Computed values

RuSi in Pm-3m, #221 (pure shear stress on the (001) plane in the [100] direction) was studied in r2SCAN meta-GGA (remark: past the first instability in r2SCAN), where its strain energy (at 35% shear strain) equals 438.2 meV/atom.
Within r2SCAN meta-GGA, an O atom (neighbours Ga at 1.84 Å (which has 4 O), Ga at 1.95 Å (4 O), Ga at 2.09 Å (4 O); 1.99 Å from the defect) at an O vacancy (charge +2; the missing O was bonded to 3 Ga; nearest metals Ga at 1.7 Å, Ga at 2.4 Å, Ga at 2.7 Å, Ga at 2.9 Å and Ga at 3.2 Å) in amorphous GaZnO_x (Ga/Zn = 5/1) (remark: not checked against measurements; a learned potential made the glass; without the cell's charged background, about 0.2 eV higher per unit of positive charge; with the core hole its sign may differ) is found to have an initial-state O 1s binding-energy shift (relative to its element's mean in the defect-free film) of 0.73 eV and an initial-state O 1s binding-energy shift (relative to the same atom without the defect) of 1.25 eV.
Within RPBE, substitutional Ge on the Al site at the Σ3 (111)[1-10] symmetric tilt grain boundary of CsCl-type RuAl (0.62 nm² per solute atom) (remark: not checked against measurements) is found to have a segregation energy from a substitutional site in bulk RuAl (negative if bound) (most stable site) of -0.02 eV.
Within HSE06 on r²SCAN geometries, a Zn atom (bonded to 4 O; 2.10 Å from the defect) at an O vacancy with one H 3.3 Å away (charge -1; as H on metal; the missing O was bonded to 2 Ga and 1 Zn; the metals nearest to the vacant site are In at 1.5 Å, Ga at 1.8 Å, Zn at 2.1 Å, In at 3.2 Å and Ga at 3.3 Å) in amorphous In-Ga-Zn oxide (In:Ga:Zn = 1:2:1) (remark: such values missed their lab check; a learned potential made the glass; metals trap two of the electrons, and in HSE06 such forms are almost never as stable as charge +1) is found to have a quadrupole coupling C_Q of ⁶⁷Zn of -35.8 MHz.
Within transition-state theory with Eckart tunneling on ωB97M-V//ωB97X-D3(BJ), the gas-phase protolysis W(CH3)4(OH)2 + H2O → W(CH3)3(OH)3 + CH4 (remark: this method missed its lab check on rates) is found to have a log10 of the rate constant in cm³ molecule⁻¹ s⁻¹ (100 °C, high-pressure limit) of -21.6, a log10 of the rate constant in cm³ molecule⁻¹ s⁻¹ (200 °C, high-pressure limit) of -20.1, a log10 of the rate constant in cm³ molecule⁻¹ s⁻¹ (300 °C, high-pressure limit) of -19.1 and a log10 of the rate constant in cm³ molecule⁻¹ s⁻¹ (400 °C, high-pressure limit) of -18.3.
Within r²SCAN on PBEsol geometries, amorphous Ni3Si (melt-quenched, begun with parallel moments) (remark: one sample is partly crystalline; this functional tends to overestimate metals' moments; a learned potential made the glass) is found to have a density of states at the Fermi level of 0.68 states/(eV atom) and an energy above the Pm-3m crystal of 0.134 eV/atom.
Within harmonic transition-state theory on r²SCAN+rVV10//rev-vdW-DF2, the splitting of surface-bound SiH<sub>3</sub>Cl into surface-bound SiH<sub>3</sub> and Cl on the Ni/Si-terminated (111) face of NiSi already carrying 8.6 CO adsorbates per square nanometer (A = 1.16 nm²) (remark: the same calculation in rev-vdW-DF2 missed its lab check on clean surfaces' barriers; the surface itself rearranges; the barrier may be too high, as the path starts above the reactants' lowest state; the layer rearranges into a higher form than its reference, and a lower one may exist) is found to have a log10 of the forward rate constant in s⁻¹ (200 °C) of -12.9, a log10 of the forward rate constant in s⁻¹ (300 °C) of -8.6 and a log10 of the forward rate constant in s⁻¹ (400 °C) of -5.6.
An interstitial magnesium atom in GaSb (charge state +2, free-carrier scattering neglected, defect concentration 1 × 10²⁰ cm⁻³) was studied in r²SCAN + T-matrix and Boltzmann transport (remark: this method missed its lab check on dopants that give free carriers; the defect's scattering is probably a little low), where its reduction of the lattice thermal conductivity at 300 K equals 20 % and its added thermal resistivity at 300 K equals 7.1 m K/kW.
A pair made of a vacant oxygen site and tantalum at the hafnium position in HfZrO<sub>4</sub> in Pc, #7 (polar orthorhombic phase, Hf and Zr in alternate (001) planes, charge +3, on the O site with 2 Hf at 2.13 to 2.25 Å and 2 Zr at 2.13 to 2.26 Å, atom: Zr with 6 O at 2.02 to 2.24 Å, 2.3 Å from the defect) was studied in PBEsol ΔSCF on r²SCAN geometries (remark: such values missed their lab check, which had only other elements), where its core-level Zr 3d binding-energy shift (relative to the perfect crystal) equals 0.41 eV.
Within r²SCAN+rVV10, the reaction P-O + HBr → P-Br + H-O of one molecule with one P-O bond in BPSG with an atomic ratio B:P:Si = 3:2:14 (modeled as Si<sub>28</sub>B<sub>6</sub>P<sub>4</sub>O<sub>75</sub>) (reaction at P in 4-fold O coordination, cleaving a representative 1.58 Å bond to O that links 1 B and 1 P at an angle of 140°) (remark: this method missed its lab check on reaction energies; the glass is a bond-switching model; other bonds change too) is found to have a reaction energy (from the free gas and the empty glass, negative if favourable) of 0.52 eV.
Within PBE0-D3(BJ)//ωB97X-D3(BJ), the homogeneous gas reaction in which SiH<sub>2</sub>I<sub>2</sub> and SiCl(CH<sub>3</sub>)<sub>3</sub> swap ligands to yield SiHClI<sub>2</sub> and SiH(CH<sub>3</sub>)<sub>3</sub> (remark: not checked against measurements) is found to have a reaction enthalpy at 298 K of 26.4 kJ/mol.
the reaction Mo(N(CH3)2)4* + H* → Mo(N(CH3)2)3* + HN(CH3)2* on Si-terminated Mo5Si3(110) was studied in harmonic transition-state theory on r²SCAN+rVV10//rev-vdW-DF2 (remark: the same calculation in rev-vdW-DF2 missed its lab check on barriers; a lower path, on which other bonds change too, may exist; a much lower path may exist), where its log10 of the forward rate constant in s⁻¹ (200 °C, per site at unit coverages) equals -11.7, its log10 of the forward rate constant in s⁻¹ (300 °C, per site at unit coverages) equals -7.9, its log10 of the forward rate constant in s⁻¹ (400 °C, per site at unit coverages) equals -5.1 and its log10 of the backward rate constant in s⁻¹ (300 °C, per site at unit coverages) equals -13.9.
Mg interstitial in a-Ir<sub>45</sub>Ta<sub>55</sub> (largest-void insertion with ionic relaxation, mean of the per-site values) was studied in RPBE on r²SCAN geometries (remark: the same calculation in r2SCAN missed its lab check; a learned potential made the glass; single hops understate the barrier to diffusion), where its barrier of the easiest single hop equals 1.52 eV.
An O atom (bonded to C and Si, and to Si of the surface; O-C 1.49 Å, O-Si 1.85 Å, O-surface Si 1.75 Å) of intact adsorbed Si(OEt)4 on bare β-Si3N4(0001) (coverage 0.67 per nm²) was studied in HSE06 ΔSCF on r²SCAN+rVV10 geometries (remark: not checked against measurements; the surface is metastable, as it has a lower form; partly dissociated, with a bond stretched by over 18%), where its core-level O 1s binding-energy shift (relative to O bonded to C and Si in gaseous Si(OEt)4) equals 1.58 eV.
Within HSE06 hybrid DFT, a pair made of lithium at the aluminum position and boron at the aluminum position in AlN (charge -1, spin 1/2, about C1 symmetry, nucleus: B with 4 N at 1.60 to 1.67 Å, part of the defect, 1.6 Å from the atom with the most spin) is found to have a quadrupole coupling eQVzz/h of ¹¹B of 0.33 MHz, a field-gradient asymmetry η of 0.41, a net spin on the atom (in its Voronoi cell) of -0.013 electrons, a net s spin on the atom (in its PAW sphere) of -0.005 electrons and a net p spin on the atom (in its PAW sphere) of -0.015 electrons.
Within r²SCAN-D4/SMD//B3LYP-D4, aq. ClO⁻ oxidation of SiH(SiH<sub>3</sub>)(OH)-SiH<sub>3</sub> (Si-Si bond, Si cluster model) (3 extra explicit waters, c(etchant) = 1 mol/L, oxidation in one step) (remark: this method missed its lab check; the change with temperature is unreliable; only the oxidant's O transfer was searched, and its Cl transfer may be much faster) is found to have a log10 of the Eyring rate per bond in s⁻¹ (80 °C, 1 mol/L of etchant) of 6.0.